Calculated properties

Crystal  Space group  System  Theory  Remark  Result
wurtzite GaN  -  S–Li defect pair (S_N–Li_Ga), charge-state-specific ground-state geometry  HSEsol  not checked against measurements  lowest principal value of the elastic dipole (positive if it expands the crystal) (charge -1, Fermi level at the valence band top) 12.0 eV; middle principal value of the elastic dipole (positive if it expands the crystal) (charge -1, Fermi level at the valence band top) 12.9 eV; highest principal value of the elastic dipole (positive if it expands the crystal) (charge -1, Fermi level at the valence band top) 15.9 eV
rutile GeO2  -  Cd incorporated on the Ge sublattice (Cd_Ge), charge-state-specific ground-state geometry  DD-r2SCAN  the supercell may bias an open shell's anisotropy; not checked against measurements  lowest principal value of the elastic dipole (positive if it expands the crystal) (charge 0) 13.3 eV; middle principal value of the elastic dipole (positive if it expands the crystal) (charge 0) 16.9 eV; highest principal value of the elastic dipole (positive if it expands the crystal) (charge 0) 23.4 eV
zinc-blende GaAs  F-43m  O on As's site next to Sn on Ga's site, in its lowest form at each charge  r²SCAN  the pair may not be bound  lowest principal value of the elastic dipole (positive if it expands the crystal) (charge +2, Fermi level at the valence band top) -3.2 eV; middle principal value of the elastic dipole (positive if it expands the crystal) (charge +2, Fermi level at the valence band top) -2.7 eV; highest principal value of the elastic dipole (positive if it expands the crystal) (charge +2, Fermi level at the valence band top) 7.0 eV
wurtzite AlN  -  Mg–Be defect pair (Mg_Al–Be_Al), charge-state-specific ground-state geometry  r²SCAN  not checked against measurements  lowest principal value of the elastic dipole (positive if it expands the crystal) (charge 0) 1.7 eV; middle principal value of the elastic dipole (positive if it expands the crystal) (charge 0) 5.0 eV; highest principal value of the elastic dipole (positive if it expands the crystal) (charge 0) 6.3 eV
4H-SiC  -  F–Si defect pair (F_i–Si_C), charge-state-specific ground-state geometry  DD-r2SCAN  not checked against measurements  lowest principal value of the elastic dipole (positive if it expands the crystal) (charge +1, Fermi level at the valence band top) 28.6 eV; middle principal value of the elastic dipole (positive if it expands the crystal) (charge +1, Fermi level at the valence band top) 31.1 eV; highest principal value of the elastic dipole (positive if it expands the crystal) (charge +1, Fermi level at the valence band top) 38.5 eV
beta-Ga2O3  C2/m, no. 12  Ge–Be defect pair (Ge_Ga–Be_Ga), charge-state-specific ground-state geometry  r²SCAN  not checked against measurements  lowest principal value of the elastic dipole (positive if it expands the crystal) (charge 0) -11.6 eV; middle principal value of the elastic dipole (positive if it expands the crystal) (charge 0) -11.0 eV; highest principal value of the elastic dipole (positive if it expands the crystal) (charge 0) -7.8 eV
polar orthorhombic HfO2  Pca21, no. 29  H–Y defect pair (H_i–Y_Hf), charge-state-specific ground-state geometry  r²SCAN  not checked against measurements  lowest principal value of the elastic dipole (positive if it expands the crystal) (charge 0) 8.4 eV; middle principal value of the elastic dipole (positive if it expands the crystal) (charge 0) 11.8 eV; highest principal value of the elastic dipole (positive if it expands the crystal) (charge 0) 13.4 eV
C  Fd-3m  N on C's site next to Sn on C's site, in its lowest form at each charge  HSE  -  lowest principal value of the elastic dipole (positive if it expands the crystal) (charge 0) 38.6 eV; middle principal value of the elastic dipole (positive if it expands the crystal) (charge 0) 47.7 eV; highest principal value of the elastic dipole (positive if it expands the crystal) (charge 0) 69.4 eV
HfZrO4  Pc, no. 7  N–La defect pair (N_O–La_Zr), ordered alloy, lowest-energy configuration for each charge state  r²SCAN  the supercell may bias an open shell's anisotropy; not checked against measurements  lowest principal value of the elastic dipole (positive if it expands the crystal) (charge +1, Fermi level at the valence band top) 17.3 eV; middle principal value of the elastic dipole (positive if it expands the crystal) (charge +1, Fermi level at the valence band top) 21.6 eV; highest principal value of the elastic dipole (positive if it expands the crystal) (charge +1, Fermi level at the valence band top) 29.7 eV
cubic Y2O3  Ia-3, no. 206  Zr–F defect pair (Zr_Y–F_O), charge-state-specific ground-state geometry  r²SCAN  the supercell may bias an open shell's anisotropy; not checked against measurements  lowest principal value of the elastic dipole (positive if it expands the crystal) (charge +1, Fermi level at the valence band top) -5.0 eV; middle principal value of the elastic dipole (positive if it expands the crystal) (charge +1, Fermi level at the valence band top) -1.7 eV; highest principal value of the elastic dipole (positive if it expands the crystal) (charge +1, Fermi level at the valence band top) 0.0 eV
diamond cubic Si  -  H–Ag defect pair (H_i–Ag_Si), charge-state-specific ground-state geometry  DD-r2SCAN  the spin is unsure  lowest principal value of the elastic dipole (positive if it expands the crystal) (charge 0) 6.5 eV; middle principal value of the elastic dipole (positive if it expands the crystal) (charge 0) 6.5 eV; highest principal value of the elastic dipole (positive if it expands the crystal) (charge 0) 12.5 eV
sapphire (Al2O3)  -  vacancy–Zn defect pair (V_Al–Zn_Al), charge-state-specific ground-state geometry  HSE  the spin is unsure; the supercell may bias an open shell's anisotropy; not checked against measurements  lowest principal value of the elastic dipole (positive if it expands the crystal) (charge -1, Fermi level at the valence band top) 9.4 eV; middle principal value of the elastic dipole (positive if it expands the crystal) (charge -1, Fermi level at the valence band top) 17.6 eV; highest principal value of the elastic dipole (positive if it expands the crystal) (charge -1, Fermi level at the valence band top) 18.4 eV
wurtzite ZnO  P63mc, no. 186  H–Ag defect pair (H_i–Ag_Zn), charge-state-specific ground-state geometry  HSE  not checked against measurements  lowest principal value of the elastic dipole (positive if it expands the crystal) (charge +1, Fermi level at the valence band top) 7.0 eV; middle principal value of the elastic dipole (positive if it expands the crystal) (charge +1, Fermi level at the valence band top) 13.6 eV; highest principal value of the elastic dipole (positive if it expands the crystal) (charge +1, Fermi level at the valence band top) 15.9 eV
periclase (MgO)  -  vacancy–Ti defect pair (V_Mg–Ti_Mg), charge-state-specific ground-state geometry  HSE  the supercell may bias an open shell's anisotropy; not checked against measurements  lowest principal value of the elastic dipole (positive if it expands the crystal) (charge -1, Fermi level at the valence band top) 2.1 eV; middle principal value of the elastic dipole (positive if it expands the crystal) (charge -1, Fermi level at the valence band top) 3.1 eV; highest principal value of the elastic dipole (positive if it expands the crystal) (charge -1, Fermi level at the valence band top) 4.7 eV
alpha-quartz SiO2  -  Ga–Ga defect pair (Ga_Si–Ga_Si), charge-state-specific ground-state geometry  HSE  the supercell may bias an open shell's anisotropy; not checked against measurements  lowest principal value of the elastic dipole (positive if it expands the crystal) (charge -1, Fermi level at the valence band top) 0.9 eV; middle principal value of the elastic dipole (positive if it expands the crystal) (charge -1, Fermi level at the valence band top) 2.7 eV; highest principal value of the elastic dipole (positive if it expands the crystal) (charge -1, Fermi level at the valence band top) 7.3 eV
monoclinic ZrO2  P21/c, no. 14  interstitial S (S_i), at the energy minimum of the migration path  r²SCAN  a rival form or path lies close; not checked against measurements  lowest principal value of the elastic dipole (positive if it expands the crystal) (charge +2, Fermi level at the valence band top) 8.6 eV; middle principal value of the elastic dipole (positive if it expands the crystal) (charge +2, Fermi level at the valence band top) 11.7 eV; highest principal value of the elastic dipole (positive if it expands the crystal) (charge +2, Fermi level at the valence band top) 19.5 eV